DFT results

[r2SCAN] wurtzite AlN with Mg on 25% of the cation sites and Ta on 12.5% of the cation sites, (0001) film at -3% biaxial strain, one quasi-random Al30Mg12Ta6N48 cell, single domain (remark: the same calculation in r2SCAN+rVV10 missed its lab check): clamped-film piezoelectric coefficient d33,f along the film normal = 3.77 pm/V
[r²SCAN+rVV10] wurtzite-type AlN with calcium substituted on 8.33% and zirconium on 8.33% of the cation sites, (0001) monodomain film, in-plane biaxial strain +2%, a single quasi-random Al40Ca4Zr4N48 configuration (remark: this method missed its lab check): clamped-film piezoelectric coefficient d33,f along the film normal = 9.16 pm/V
[r2SCAN] wurtzite-type Al0.67Sc0.33N with zinc substituted on 8.33% and hafnium on 8.33% of the cation sites, zero pressure, one Al24Sc16Hf4Zn4N48 SQS, single-domain state (remark: the same calculation in r2SCAN+rVV10 missed its lab check; functionals disagree widely): d33,f (clamped film, along c) = 17.85 pm/V
[LDA] Y/Ta co-substituted Pca2₁ Hf0.5Zr0.5O2 (Y on 6.25% of cation sites, Ta on 6.25% of cation sites), coherently strained (001) film, +2% biaxial, disorder represented by one Hf14Zr14Y2Ta2O64 quasirandom cell, single ferroelectric domain, 1-axis long, 3-axis parallel to the fluorite-referenced polarization (remark: not checked against measurements): clamped-film piezoelectric coefficient d33,f along the film normal = -6.52 pm/V
[LDA] wurtzite-type AlN with calcium substituted on 8.33% and titanium on 8.33% of the cation sites, (0001) monodomain film, in-plane biaxial strain +2%, a single quasi-random Al40Ca4Ti4N48 configuration (remark: the same calculation in r2SCAN+rVV10 missed its lab check): clamped-film piezoelectric coefficient d33,f along the film normal = 10.65 pm/V
[r²SCAN+rVV10] scandium-doped wurtzite GaN (33.3% of cation sites), (0001) monodomain film, in-plane biaxial strain -3%, a single quasi-random Ga32Sc16N48 configuration (remark: this method missed its lab check): clamped-film piezoelectric coefficient d33,f along the film normal = 2.60 pm/V
[LDA] gallium-doped wurtzite Al0.67Sc0.33N (16.7% of cation sites), (0001) monodomain film, in-plane biaxial strain 0%, a single quasi-random Al24Sc16Ga8N48 configuration (remark: the same calculation in r2SCAN+rVV10 missed its lab check): clamped-film piezoelectric coefficient d33,f along the film normal = 12.97 pm/V
[HSE06] wurtzite-type Al0.75Sc0.25N containing Ti at 12.5% of cation sites and charge-balancing cation vacancies at 4.17% of cation sites, zero pressure, one Al28Sc12Ti6N48 SQS, single-domain state (remark: the same calculation in r2SCAN+rVV10 missed its lab check; functionals disagree widely): d33,f (clamped film, along c) = 25.91 pm/V
[r2SCAN] polar orthorhombic (Pca21) Hf0.5Zr0.5O2 with Ce on 6.25% of the cation sites, (111) film at -1% biaxial strain, one quasi-random Hf15Zr15Ce2O64 cell, single domain, axis 1 the long one and 3 along the polarization as counted from fluorite (remark: not checked against measurements): clamped-film piezoelectric coefficient d33,f along the film normal = -3.41 pm/V
[r2SCAN] polar orthorhombic (Pca21) ZrO2 with Ge on 6.25% of the cation sites, (111) film at +2% biaxial strain, one quasi-random Zr30Ge2O64 cell, single domain, axis 1 the long one and 3 along the polarization as counted from fluorite (remark: not checked against measurements; the polar phase is strongly distorted): clamped-film piezoelectric coefficient d33,f along the film normal = 2.49 pm/V
[r2SCAN] vacancy-compensated La-doped Pca2₁ Hf0.5Zr0.5O2, La on 6.25% of cation sites and vacancies on 1.56% of O sites, coherently strained (001) film, +2% biaxial, disorder represented by one Hf15Zr15La2O63 quasirandom cell, single ferroelectric domain, 1-axis long, 3-axis parallel to the fluorite-referenced polarization (remark: not checked against measurements): clamped-film piezoelectric coefficient d33,f along the film normal = -6.76 pm/V
[LDA] lanthanum-doped wurtzite Al0.75Sc0.25N (8.33% of cation sites), (0001) monodomain film, in-plane biaxial strain +2%, a single quasi-random Al32Sc12La4N48 configuration (remark: the same calculation in r2SCAN+rVV10 missed its lab check): clamped-film piezoelectric coefficient d33,f along the film normal = 17.16 pm/V
[r²SCAN+rVV10] vacancy-compensated Y-doped Pca2₁ HfO2, Y on 6.25% of cation sites and vacancies on 1.56% of O sites, coherently strained (111) film, +2% biaxial, disorder represented by one Hf30Y2O63 quasirandom cell, single ferroelectric domain, 1-axis long, 3-axis parallel to the fluorite-referenced polarization (remark: not checked against measurements): clamped-film piezoelectric coefficient d33,f along the film normal = -0.10 pm/V
[r2SCAN] polar orthorhombic (Pca21) ZrO2 with Ga on 12.5% of the cation sites and F on 6.25% of the anion sites, stress-free, one quasi-random Zr28Ga4O60F4 cell, single domain, axis 1 the long one and 3 along the polarization as counted from fluorite (remark: not checked against measurements; functionals disagree widely): d33,f (clamped film, along c) = -3.64 pm/V
[r²SCAN+rVV10] wurtzite-type Al0.75Sc0.25N containing Si at 6.25% of cation sites and charge-balancing cation vacancies at 2.08% of cation sites, (0001) monodomain film, in-plane biaxial strain -2%, a single quasi-random Al32Sc12Si3N48 configuration (remark: this method missed its lab check): clamped-film piezoelectric coefficient d33,f along the film normal = 5.82 pm/V
[r²SCAN+rVV10] yttrium-doped wurtzite GaN (33.3% of cation sites), (0001) monodomain film, in-plane biaxial strain -3%, a single quasi-random Ga32Y16N48 configuration (remark: this method missed its lab check): clamped-film piezoelectric coefficient d33,f along the film normal = 3.76 pm/V
[HSE06] lanthanum- and titanium-doped Pca2_1 HfO2 with the two dopants on 12.5% and 6.25% of the cation sites respectively and 3.12% of the O sites vacant for charge compensation, zero external stress, one Hf26La4Ti2O62 SQS supercell, one domain, index 1 for the long axis and 3 for the polar axis, pointing along P relative to fluorite (remark: not checked against measurements; the polar phase is strongly distorted; functionals disagree widely): d33,f (clamped film, along c) = -3.45 pm/V
[r²SCAN+rVV10] polar orthorhombic (Pca21) ZrO2 with Ce on 12.5% of the cation sites, (001) film at -2% biaxial strain, one quasi-random Zr28Ce4O64 cell, single domain, axis 1 the long one and 3 along the polarization as counted from fluorite (remark: not checked against measurements): clamped-film piezoelectric coefficient d33,f along the film normal = -2.70 pm/V
[LDA] vacancy-compensated Sr-doped Pca2₁ ZrO2, Sr on 3.12% of cation sites and vacancies on 1.56% of O sites, coherently strained (111) film, +2% biaxial, disorder represented by one Zr31SrO63 quasirandom cell, single ferroelectric domain, 1-axis long, 3-axis parallel to the fluorite-referenced polarization (remark: not checked against measurements): clamped-film piezoelectric coefficient d33,f along the film normal = 0.50 pm/V
[r²SCAN+rVV10] polar orthorhombic (Pca21) ZrO2 with N on 3.12% of the anion sites and compensating vacancies on 1.56% of the O sites, (111) film at -2% biaxial strain, Zr32O61N2 cell, single domain, axis 1 the long one and 3 along the polarization as counted from fluorite (remark: not checked against measurements): clamped-film piezoelectric coefficient d33,f along the film normal = -3.36 pm/V
[LDA] vacancy-compensated Ca-doped Pca2₁ HfO2, Ca on 6.25% of cation sites and vacancies on 3.12% of O sites, coherently strained (111) film, 0% biaxial, disorder represented by one Hf30Ca2O62 quasirandom cell, single ferroelectric domain, 1-axis long, 3-axis parallel to the fluorite-referenced polarization (remark: not checked against measurements): clamped-film piezoelectric coefficient d33,f along the film normal = -1.28 pm/V
[LDA] scandium-doped wurtzite AlN (8.33% of cation sites), (0001) monodomain film, in-plane biaxial strain +1%, a single quasi-random Al44Sc4N48 configuration (remark: not checked against measurements): clamped-film piezoelectric coefficient d33,f along the film normal = 7.58 pm/V
[LDA] wurtzite GaN with Zn on 16.7% of the cation sites and Zr on 16.7% of the cation sites, (0001) film at +2% biaxial strain, one quasi-random Ga32Zn8Zr8N48 cell, single domain (remark: the same calculation in r2SCAN+rVV10 missed its lab check): clamped-film piezoelectric coefficient d33,f along the film normal = 10.41 pm/V
[r²SCAN+rVV10] wurtzite-type AlN with magnesium substituted on 8.33% and hafnium on 8.33% of the cation sites, (0001) monodomain film, in-plane biaxial strain +2%, a single quasi-random Al40Mg4Hf4N48 configuration (remark: this method missed its lab check): clamped-film piezoelectric coefficient d33,f along the film normal = 9.91 pm/V
[r²SCAN+rVV10] wurtzite-type AlN with zinc substituted on 8.33% and titanium on 8.33% of the cation sites, (0001) monodomain film, in-plane biaxial strain +1%, a single quasi-random Al40Zn4Ti4N48 configuration (remark: this method missed its lab check): clamped-film piezoelectric coefficient d33,f along the film normal = 6.53 pm/V
[LDA] Pca2₁ Hf0.5Zr0.5O2, coherently strained (001) film, 0% biaxial, disorder represented by one Hf16Zr16O64 quasirandom cell, single ferroelectric domain, 1-axis long, 3-axis parallel to the fluorite-referenced polarization (remark: not checked against measurements): clamped-film piezoelectric coefficient d33,f along the film normal = -4.16 pm/V
[r2SCAN] polar orthorhombic (Pca21) HfO2 with Sc on 6.25% of the cation sites and compensating vacancies on 1.56% of the O sites, (001) film at -3% biaxial strain, one quasi-random Hf30Sc2O63 cell, single domain, axis 1 the long one and 3 along the polarization as counted from fluorite (remark: not checked against measurements): clamped-film piezoelectric coefficient d33,f along the film normal = -0.45 pm/V
[r²SCAN+rVV10] polar orthorhombic (Pca21) HfO2 with Mg on 6.25% of the cation sites and compensating vacancies on 3.12% of the O sites, (001) film at +2% biaxial strain, one quasi-random Hf30Mg2O62 cell, single domain, axis 1 the long one and 3 along the polarization as counted from fluorite (remark: not checked against measurements): clamped-film piezoelectric coefficient d33,f along the film normal = -3.78 pm/V
[PBEsol] La/Ta co-substituted Pca2₁ ZrO2 (La on 12.5% of cation sites, Ta on 12.5% of cation sites), zero external stress, one Zr24La4Ta4O64 SQS supercell, one domain, index 1 for the long axis and 3 for the polar axis, pointing along P relative to fluorite (remark: not checked against measurements; the polar phase is strongly distorted; functionals disagree widely): d33,f (clamped film, along c) = -23.98 pm/V
[r²SCAN+rVV10] polar orthorhombic (Pca21) Hf0.5Zr0.5O2 with Ba on 3.12% of the cation sites and compensating vacancies on 1.56% of the O sites, (001) film at +3% biaxial strain, one quasi-random Zr16Hf15BaO63 cell, single domain, axis 1 the long one and 3 along the polarization as counted from fluorite (remark: not checked against measurements): clamped-film piezoelectric coefficient d33,f along the film normal = -10.42 pm/V
[r²SCAN+rVV10] gadolinium-doped wurtzite AlN (16.7% of cation sites), (0001) monodomain film, in-plane biaxial strain +2%, a single quasi-random Al40Gd8N48 configuration (remark: this method missed its lab check): clamped-film piezoelectric coefficient d33,f along the film normal = 7.28 pm/V
[r2SCAN] scandium-doped wurtzite GaN (41.7% of cation sites), (0001) monodomain film, in-plane biaxial strain -2%, a single quasi-random Ga28Sc20N48 configuration (remark: the same calculation in r2SCAN+rVV10 missed its lab check): clamped-film piezoelectric coefficient d33,f along the film normal = 4.41 pm/V